Computed values

Formula & Space group & Theory & Remark & Energy of formation [eV per atom] & experiment \\
\hline
Mg4GeSe3S2 & Cm & PBEsol & - & -1.11 & - \\
CdI2-type HfS$_2$ & - & RPA@r2SCAN & - & -1.83 & - \\
HgCd$_2$S$_2$Se & P1, no. 1 & r2SCAN & - & -0.54 & - \\
ordered In$_{0.2}$Ga$_{0.2}$Al$_{0.6}$N & R3m, no. 160 & r2SCAN & - & -1.08 & - \\
Al$_2$Ni$_2$CoMo & I4/mmm, no. 139 & r2SCAN & doubtful & -0.41 & - \\
chalcopyrite SnMgP$_2$ & - & r2SCAN & - & -0.42 & - \\
HfRhPtIn & I-4m2 & LDA & - & -0.83 & - \\
Be2CdZnTe4 & P3m1 & SevenNet-0 (machine-learned potential) & - & -0.38 & - \\
Hf$_3$TeSe & Cmcm, no. 63 & rVV10 & - & -0.69 & - \\
Lu2Zr2O7 & C2/m & r2SCAN+rVV10 & doubtful: it includes the strain energy of another functional's geometry & -3.76 & - \\
AgInSn2 & P4/mmm & r2SCAN+SOC & - & 0.13 & - \\
ZnPdLaGe$_2$ & I-4m2, no. 119 & r2SCAN+SOC & - & -0.77 & - \\
Mg$_2$PbSeTe$_2$ & Cm, no. 8 & r2SCAN & - & -0.90 & - \\
BiCsS$_2$ & R3m, no. 160 & vdW-DF2 & - & -0.94 & - \\
RuTi$_3$ & Immm, no. 71 & rVV10 & - & -0.39 & - \\
bismuthinite (Bi$_2$S$_3$) & - & rVV10 & - & -0.51 & formation enthalpy -34.2 kcal/mol (bismuthinite) \\
Ba2Zn2Al & Immm & PBEsol & - & -0.20 & - \\
TaNbTiN$_3$ & Cm, no. 8 & r2SCAN & - & -1.41 & - \\
MgNaSb & P4/nmm, no. 129 & LDA & - & -0.53 & - \\
Ba2GeI6 & R-3m & optB88-vdW & - & -1.86 & - \\
MoRhP & P-62m & WC & doubtful: it includes the strain energy of another functional's geometry & -0.63 & - \\
Mg$_2$AsN$_3$ & Cmc2$_1$, no. 36 & PET-MAD-S 1.6 (machine-learned potential) & - & -0.68 & - \\
RuCaO$_4$ & I4$_1$/a, no. 88 & r2SCAN & - & -1.80 & - \\
HgCd$_5$S$_6$ & P3m1, no. 156 & r2SCAN & - & -0.73 & - \\